{"formula": "Ta2N", "sg": "#162", "case": "indium impurity atoms dissolved, rich limits set by the pure elements or spontaneous vacancies, ignoring other compounds", "xc": "PBEsol on r2SCAN geometries", "remark": "the same calculation in r2SCAN missed its lab check", "Q (V_Ta mechanism, equilibrium, Ta-rich, from the most stable site) [eV]": 6.30, "equilibrium activation energy for diffusion by the Ta vacancy mechanism, relative to its most stable site (N-rich limit) [eV]": 4.72}